DFT-r2SCAN gives rhombohedral K6TeO6 (R-3) an electrons per atom (filled shells, O 2p) of 5.2 and a band centre from the valence band top (filled shells, O 2p) of -1.26 eV.
DFT-r2SCAN predicts that hexagonal Re4Hf9B (P63/mmc) has an electrons per atom (filled shells, Hf 5d) of 3.0, a band centre from the Fermi level (filled shells, Hf 5d) of -2.10 eV, an electrons per atom (filled shells, Re 5d) of 5.9, a band centre from the Fermi level (filled shells, Re 5d) of -2.83 eV, an electrons per atom (filled shells, B 2p) of 2.8 and a band centre from the Fermi level (filled shells, B 2p) of -2.49 eV.